Calculated properties

[r2SCAN molecular dynamics] H-terminated Si(100)-(2×1) (one H per dimer atom) after addition of 0.8 HCl per nm², recoil ejection of H from the surface, H atom 0.49 Å below the topmost atom, with 1 H-Si bond to the surface, recoil along the outward surface normal, 1.18 nm² cell, 0 K (remark: this method missed its lab check on differences between elements' cohesive energies; from the kinematics of one elastic head-on hit from behind, so not a sputtering threshold): incident He ion energy E_i at which T_max reaches the recoil threshold = 5.59 eV, incident Ne ion energy E_i at which T_max reaches the recoil threshold = 19.8 eV, incident Ar ion energy E_i at which T_max reaches the recoil threshold = 37.5 eV, incident Kr ion energy E_i at which T_max reaches the recoil threshold = 76.6 eV, incident Xe ion energy E_i at which T_max reaches the recoil threshold = 119 eV, threshold electron energy for knock-on ejection = 1.65 keV